Simulation summary

hybrid DFT (HSE06) gives N on O's site near the interface of amorphous HfO2 on amorphous SiO2 (0.7 Å into the amorphous HfO2 from interface 1, at a site bonded to 1 Hf + 1 Si) (remark: one site in one model; the glass itself may hold the carrier; not converged with the cell's size; this method missed its lab check; includes rebonding) a vertical level above valence band of amorphous HfO2 (charge +2 to +1) of 2.76 eV, a relaxation energy after the vertical transition (charge +2 to +1) of 1.79 eV and a mass-weighted displacement ΔQ between the charge states (+2/+1) of 7.8 amu^½ Å.